{"compound": "Ti4SbN2S", "space_group": "P-6m2", "method": "r²SCAN", "number of electrons in occupied 2p states per N atom": 4.2, "occupied N 2p band center relative to the Fermi level [eV]": -5.48, "number of electrons in occupied 3p states per S atom": 4.7, "occupied S 3p band center relative to the Fermi level [eV]": -5.24}
{"compound": "VBiEu₂O₆", "space_group": "Cmc2₁", "method": "r²SCAN", "electric field gradient Vzz at Eu [×10²¹ V/m²]": 9.77, "asymmetry parameter of the electric field gradient at Eu": 1, "magnitude of the Eu quadrupole coupling constant [MHz]": 213, "highest-frequency Eu NQR line [MHz]": 56.5, "electric field gradient Vzz at Bi [×10²¹ V/m²]": -27.1, "asymmetry parameter of the electric field gradient at Bi": 0.28}